{"compound": "amorphous SiO₂ surface with 4.1 OH groups per nm²", "system": "band of the bend of OH bonded to Si (3 modes per cell) at the reacting site after the step O-H* + HfCl4 → O-HfCl3* + HCl, 1.5 nm² cell", "method": "rev-vdW-DF2", "remark": "such values missed their lab check in r2SCAN+rVV10; one small patch, and a learned potential made the glass; the product may have lower forms", "harmonic band position averaged over modes with intensities as weights [cm^-1]": 866}
{"compound": "clean silicon (100) surface with p(2×2) dimer buckling", "system": "band of the umbrella of CH3 bonded to N (4 modes per cell) at the reacting site after the step Hf(NEtMe)4 → Hf(NEtMe)3* + NEtMe*, 1.2 nm² cell", "method": "PBEsol", "remark": "the product may have lower forms", "harmonic band position averaged over modes with intensities as weights [cm^-1]": 1344}